Computed values

Task: estimate the r²SCAN+rVV10 result for rhombohedral K1 Sm1 Te2 (space group R$\bar{3}$m).
Answer: rms displacement at 298 K (K, c) 0.129 Å, rms displacement at 298 K (K, perpendicular to c) 0.144 Å, rms displacement at 298 K (Sm, c) 0.118 Å, rms displacement at 298 K (Sm, perpendicular to c) 0.102 Å, rms displacement at 298 K (Te, c) 0.109 Å and rms displacement at 298 K (Te, perpendicular to c) 0.107 Å